* NbS (space group P6̄m2, hexagonal): DFT (PBEsol) density of states within about 0.2 eV of the Fermi energy 0.595 states/eV per atom, average Fermi velocity 5.868 10⁵ m/s, VRH shear modulus G 108.1 GPa, VRH Young's modulus 274.6 GPa, single-crystal elastic constant C11 303.3 GPa, single-crystal elastic constant C12 123.2 GPa
* PbS (space group R3m, rhombohedral): HISS theoretical direct band gap 2.608 eV; vs measured: PbS (rocksalt, Fm-3m): smallest direct gap = 0.41 eV (300 K)
* K₆O₂Se (space group P3̄1m, trigonal): DFT (PBEsol) minimum optical phonon frequency ω_min at the Γ point (imaginary modes negative) 28.97 1/cm
* In₄NP₂Sb (space group P4̄m2, tetragonal): PBEsol+D3 (remark: doubtful: it includes the strain energy of another functional's geometry) formation energy from the elements 0.0 eV per atom
* K3In2Br5 (space group I4/mmm): TPSS theoretical band gap Eg 1.9 eV
* ordered SrHf₀.₅Zr₀.₅O₃ (space group Cm, monoclinic): DFT (r2SCAN) static relative permittivity 13
* YRhS (space group F-43m): DFT (PBEsol) (remark: without LO-TO splitting) highest phonon wavenumber at q = 0 (without LO–TO splitting) 213 1/cm
* ordered Cd₀.₂Zn₀.₈S (space group R3m, rhombohedral): DFT (PBEsol) formation energy from the elements -0.8 eV per atom